Simulation summary

[r²SCAN+rVV10] Fm-3m TiN(100) on R-3m RbLaS2(10-14) (remark: this method failed a lab check: work of separation): work of separation = 0.689 J/m²
[r²SCAN+rVV10] cubic TmAu (110)/fcc Cu (110) stack, fit 3: work of separation = 2.72 J/m², shortest distance across = 2.52 Å, contact potential = -1.01 eV
[r²SCAN+rVV10] Fm-3m Al(100) on Cmc21 BaZnF4(010) (remark: this method failed a lab check: work of separation): work of separation = 0.351 J/m²
[r²SCAN+rVV10] rock-salt NaI (100)/cubic Ge (100) stack: work of separation = 0.357 J/m², shortest distance across = 2.94 Å, interface dipole = -1.19 eV
[r²SCAN+rVV10] Fm-3m Au(100) on P4/nmm LaOBr(001) (remark: this method failed a lab check: work of separation): work of separation = 0.417 J/m²
[r²SCAN+rVV10] I41md TaAs(103) on Ia-3 Gd2O3(110) (remark: this method failed a lab check: work of separation): work of separation = 1.29 J/m²
[r²SCAN+rVV10] cubic SiGe (110)/trigonal BaMg2P2 (0001) stack, fit 2: work of separation = 0.974 J/m², shortest distance across = 2.32 Å, interface dipole = 1.41 eV
[r²SCAN+rVV10] bilayer LuPS4 (remark: this method failed a lab check: work of separation): work of separation = 0.227 J/m²